{"formula": "RaSrLuBiO6", "sg": "Pc", "xc": "r2SCAN meta-GGA", "nearest-neighbour bond length d(Bi–O) [Å]": 2.10, "nearest-neighbour bond length d(Lu–O) [Å]": 2.18, "nearest-neighbour bond length d(Sr–O) [Å]": 2.61, "nearest-neighbour bond length d(Ra–O) [Å]": 2.77}
{"formula": "Sr10Bi3Sb3", "sg": "P-62m", "xc": "r2SCAN+rVV10", "nearest-neighbour bond length d(Sr–Bi) [Å]": 3.29, "nearest-neighbour bond length d(Sr–Sb) [Å]": 3.29}
{"formula": "In3NpF7", "sg": "Cm", "xc": "r2SCAN+U", "nearest-neighbour bond length d(Np–F) [Å]": 2.16, "nearest-neighbour bond length d(In–F) [Å]": 2.31}
{"formula": "AuGaGe", "sg": "P6_3mc", "xc": "r2SCAN meta-GGA", "nearest-neighbour bond length d(Ga–Ge) [Å]": 2.48, "nearest-neighbour bond length d(Au–Ge) [Å]": 2.61}
{"formula": "Sr2ZnTeS5", "sg": "Cmc2_1", "xc": "r2SCAN meta-GGA", "nearest-neighbour bond length d(Zn–S) [Å]": 2.27, "nearest-neighbour bond length d(Te–S) [Å]": 2.48, "nearest-neighbour bond length d(Sr–S) [Å]": 2.93}
{"formula": "Rb2GeTeSeS", "sg": "C2/m", "xc": "r2SCAN+rVV10", "nearest-neighbour bond length d(Ge–Se) [Å]": 2.30, "nearest-neighbour bond length d(Ge–S) [Å]": 2.31, "nearest-neighbour bond length d(Ge–Te) [Å]": 2.52, "nearest-neighbour bond length d(Rb–Se) [Å]": 3.34}
{"formula": "Y6Co2Ag", "sg": "Immm", "xc": "r2SCAN meta-GGA", "shortest Co–Co distance [Å]": 2.18, "nearest-neighbour bond length d(Y–Co) [Å]": 2.76, "nearest-neighbour bond length d(Y–Ag) [Å]": 3.05}
{"formula": "KAgCeF6", "sg": "P-3", "xc": "r2SCAN meta-GGA", "nearest-neighbour bond length d(Ce–F) [Å]": 2.21, "nearest-neighbour bond length d(Ag–F) [Å]": 2.40, "nearest-neighbour bond length d(K–F) [Å]": 2.73}
{"formula": "Ir5AuZn6", "sg": "Immm", "xc": "r2SCAN meta-GGA", "nearest-neighbour bond length d(Ir–Zn) [Å]": 2.58, "nearest-neighbour bond length d(Au–Zn) [Å]": 2.65}
{"formula": "K2Na2OsO6", "sg": "C2/m", "xc": "r2SCAN meta-GGA", "nearest-neighbour bond length d(Os–O) [Å]": 1.85, "nearest-neighbour bond length d(Na–O) [Å]": 2.33, "nearest-neighbour bond length d(K–O) [Å]": 2.63}
{"formula": "Gd3NiGa5", "sg": "P-62m", "xc": "r2SCAN meta-GGA", "nearest-neighbour bond length d(Ni–Ga) [Å]": 2.66, "shortest Ga–Ga distance [Å]": 2.72, "nearest-neighbour bond length d(Gd–Ni) [Å]": 2.79}
{"formula": "KLiFeBr5", "sg": "C2/c", "xc": "r2SCAN+U+rVV10", "nearest-neighbour bond length d(Fe–Br) [Å]": 2.35, "nearest-neighbour bond length d(Li–Br) [Å]": 2.43, "nearest-neighbour bond length d(K–Br) [Å]": 3.18}
{"formula": "LaCuF5", "sg": "C2/c", "xc": "r2SCAN meta-GGA", "nearest-neighbour bond length d(Cu–F) [Å]": 1.86, "nearest-neighbour bond length d(La–F) [Å]": 2.32}
{"formula": "CeCoSiN", "sg": "P4/nmm", "xc": "r2SCAN meta-GGA", "nearest-neighbour bond length d(Si–N) [Å]": 1.79, "nearest-neighbour bond length d(Co–Si) [Å]": 2.22, "nearest-neighbour bond length d(Ce–N) [Å]": 2.38}
{"formula": "HfTiCN", "sg": "R3m", "xc": "r2SCAN meta-GGA", "nearest-neighbour bond length d(Ti–C) [Å]": 2.17, "nearest-neighbour bond length d(Ti–N) [Å]": 2.21, "nearest-neighbour bond length d(Hf–N) [Å]": 2.25}
{"formula": "CuSc6I10", "sg": "P-1", "xc": "r2SCAN+rVV10", "nearest-neighbour bond length d(Cu–Sc) [Å]": 2.53, "nearest-neighbour bond length d(Sc–I) [Å]": 2.86}
{"formula": "Sr2Pt7AlP3", "sg": "I-4m2", "xc": "r2SCAN meta-GGA", "nearest-neighbour bond length d(Pt–P) [Å]": 2.36, "nearest-neighbour bond length d(Pt–Al) [Å]": 2.76, "shortest Pt–Pt distance [Å]": 2.76, "nearest-neighbour bond length d(Sr–P) [Å]": 3.08}
{"formula": "VZn", "sg": "Cmme", "xc": "r2SCAN meta-GGA", "shortest V–V distance [Å]": 2.57, "shortest Zn–Zn distance [Å]": 2.57}
{"formula": "Sc2Fe17C2", "sg": "C2/m", "xc": "r2SCAN meta-GGA", "nearest-neighbour bond length d(Fe–C) [Å]": 1.87, "shortest Fe–Fe distance [Å]": 2.41, "nearest-neighbour bond length d(Sc–C) [Å]": 2.44}
{"formula": "Zr4RuCu", "sg": "Cmmm", "xc": "r2SCAN meta-GGA", "nearest-neighbour bond length d(Zr–Cu) [Å]": 2.83, "nearest-neighbour bond length d(Zr–Ru) [Å]": 2.83}
{"formula": "Ni3Cu", "sg": "Pm-3m", "xc": "r2SCAN meta-GGA", "nearest-neighbour bond length d(Ni–Cu) [Å]": 2.47, "shortest Ni–Ni distance [Å]": 2.47}
{"formula": "K4AgZn3F12", "sg": "Im-3m", "xc": "r2SCAN meta-GGA", "nearest-neighbour bond length d(Zn–F) [Å]": 1.95, "nearest-neighbour bond length d(Ag–F) [Å]": 2.17, "nearest-neighbour bond length d(K–F) [Å]": 2.92}
{"formula": "YMgRh4Ga2", "sg": "P4/mmm", "xc": "r2SCAN meta-GGA", "nearest-neighbour bond length d(Mg–Rh) [Å]": 2.65, "nearest-neighbour bond length d(Rh–Ga) [Å]": 2.65, "nearest-neighbour bond length d(Y–Rh) [Å]": 2.76}
{"formula": "Zr2Ti4Co3N3", "sg": "C2/c", "xc": "r2SCAN meta-GGA", "nearest-neighbour bond length d(Ti–N) [Å]": 2.05, "nearest-neighbour bond length d(Zr–N) [Å]": 2.32, "nearest-neighbour bond length d(Ti–Co) [Å]": 2.54}